Calculated properties

| Compound | Space group | System | Functional | Remark | Result |
|---|---|---|---|---|---|
| Si(100)-p(2×2) (clean, buckled dimers) | - | N atom (bonded to N and C, and to Si of the surface) of intact adsorbed benzotriazole, coverage 0.85 × 10¹⁴ cm⁻² | r2SCAN+rVV10 | - | r(N-N) 1.32 Å; bond distance R(N–C) 1.36 Å; nitrogen–silicon bond distance to the surface 1.90 Å; z coordinate relative to the highest non-hydrogen atom of the slab without adsorbate 1.3 Å |
| monoclinic hafnia | - | N_i-N_i associate, -1 charge state, C_i symmetry | PBEsol at r2SCAN's lattice | - | N-N bond distance at the defect site 1.165 Å |
| 4H-SiC | P63mc | N on C's site next to interstitial N, 4H polytype, charge 0, Cs symmetry | HSE06 at r2SCAN's lattice | - | N-N bond distance at the defect site 1.396 Å |
| bare, unpassivated (100) TiN | - | N atom (bonded to N, and to Ti of the surface) of intact adsorbed N2O, coverage 0.86 × 10¹⁴ cm⁻² | r2SCAN+rVV10 | at best metastable, as a reacted form is lower | r(N-N) 1.20 Å; nitrogen–titanium bond distance to the surface 2.25 Å; z coordinate relative to the highest non-hydrogen atom of the slab without adsorbate 2.4 Å |
| BN | F-43m | interstitial N, charge -1, D2d symmetry | HSE06 at r2SCAN's lattice | - | N-N bond distance at the defect site 1.306 Å |
| Ir(111), with a quarter layer of O in fcc hollows (2×2) | - | N atom (bonded to N, and to Ir of the surface) of intact adsorbed N2, coverage 0.98 per nm² | r2SCAN+rVV10 | - | r(N-N) 1.11 Å; nitrogen–iridium bond distance to the surface 1.93 Å; z coordinate relative to the highest non-hydrogen atom of the slab without adsorbate 0.8 Å |
| bare Rh(111) | - | N atom (bonded to N) of intact adsorbed N2, coverage 1.01 per nm² | r2SCAN+rVV10 | - | r(N-N) 1.11 Å; z coordinate relative to the highest non-hydrogen atom of the slab without adsorbate 3.2 Å |
| wurtzite aluminum nitride | - | N_i, defect charge +1, Cs point symmetry | HSE06 at r2SCAN's lattice | - | N-N bond distance at the defect site 1.262 Å |
| HfZrO4 (HZO) | Pc | N_O-N_O associate, C1-symmetry defect of charge +4 at a 4-fold coordinated oxygen site, polar orthorhombic structure with alternating (001) layers of hafnium and zirconium | PBEsol at r2SCAN's lattice | - | N-N bond distance at the defect site 1.133 Å |
| bare α-Al2O3(0001) | - | N atom (bonded to N and C) of intact adsorbed benzotriazole, coverage 0.73 per nm² | r2SCAN+rVV10 | - | r(N-N) 1.30 Å; bond distance R(N–C) 1.36 Å; z coordinate relative to the highest non-hydrogen atom of the slab without adsorbate 3.4 Å |
| bare, unpassivated amorphous InGaZnO4 | - | N atom (bonded to N and O) of intact adsorbed N2O, coverage 0.86 × 10¹⁴ cm⁻² | r2SCAN+rVV10 | one small patch, and a learned potential made the glass | r(N-N) 1.13 Å; bond distance R(N–O) 1.16 Å; z coordinate relative to the highest non-hydrogen atom of the slab without adsorbate 1.2 Å |
| gaseous 1,3-diisopropyltriazene (Htriaz) | - | N atom (bonded to N and C), isolated gas-phase molecule | r2SCAN+rVV10 | - | r(N-N) 1.25 Å; bond distance R(N–C) 1.47 Å |
| wurtzite gallium nitride | P63mc | N_i, defect charge 0, Cs point symmetry | HSE06 at r2SCAN's lattice | - | N-N bond distance at the defect site 1.341 Å |
| (101) surface of α-cristobalite SiO2 bearing 2.4 trimethylsiloxy and 2.4 OH groups per square nanometer | - | N atom (in N2O; bonded to N, and to C of the surface; accepting an H bond from O) of reacted N2O (turned into CH3N2O (with CH3 from the slab, on Si)), coverage 0.61 × 10¹⁴ cm⁻² | r2SCAN+rVV10 | one of several forms of this termination; other products may be lower | r(N-N) 1.23 Å; nitrogen–carbon bond distance to the surface 1.46 Å; H-bond distance as acceptor, measured to the H on the donor O 2.38 Å; z coordinate relative to the highest non-hydrogen atom of the slab without adsorbate -0.8 Å |
| gaseous nitrogen (N2) | - | N atom (bonded to N; one of 2 alike), isolated molecule | r2SCAN+rVV10 | - | r(N-N) 1.09 Å |
| bare Ru(0001) surface | - | N atom (bonded to N, and to 3 Ru of the surface) of intact adsorbed N2O, coverage 0.99 × 10¹⁴ cm⁻² | r2SCAN+rVV10 | at best metastable, as a reacted form is lower | r(N-N) 1.36 Å; length of the shortest bond from nitrogen to surface ruthenium 1.99 Å; d_max(N–Ru) to the surface 2.09 Å; z coordinate relative to the highest non-hydrogen atom of the slab without adsorbate 1.3 Å |
| a-Si3N4 with 4.3 NH2/nm² and 4.3 NH/nm² | - | surface N atom (bonded to N and 2 Si; 3.0 Å below the adsorbate-free surface's top heavy atom) beside reacted F2 (split into 2 × F (on Si)), coverage 0.86 × 10¹⁴ cm⁻² | r2SCAN+rVV10 | one small patch, and a learned potential made the glass; the surface is metastable, as it has a lower form; other products may be lower | r(N-N) 1.43 Å; shortest N–Si bond length 1.72 Å; longest N–Si bond length 1.74 Å |